Calculated properties

Compound & System & Method & Remark & Stable defect charge state q from VBM to CBM of Si [e] \\
\hline
O-vacancy defect near the SiO$_{2}$/Si(001) interface, structure 2 & 1.4 Å deep in a-SiO$_{2}$, measured from interface 1 & hybrid DFT (HSE06) & one site in one model; shallow levels aren't counted & 0.00 \\
Si$_{4}$O$_{5}$N$_{2}$/Si(001) interface & Si dangling bond (backed by three Si, a centre of the Pb family) with As in place of the Si near the interface, Si side of interface 1, d = 0.9 Å & DFT (r2SCAN) & one site in one model; shallow levels aren't counted & 0.00 \\